crystal  symmetry  system  theory  remark  result
Ba3Mg2  P4/mmm, No. 123  (101) surface, thickness t = 16.8 Å  DFT (LDA)  -  density of states within about 0.2 eV of the Fermi level 0.983 states/eV per atom
Ag2Al  P4/nmm, No. 129  Ag-site Pt (next to 12 Ag), sublattice concentration 1/16  r2SCAN+SOC  doubtful  density of states within about 0.4 eV of the Fermi level 0.359 states/eV per atom